Computed values

When a N-on-S antisite in Hf2N2S (Immm, orthorhombic) is calculated with r2SCAN with HSE06 band edges, the emission width at 300 K (electron capture at charge 0) is 0.49 eV.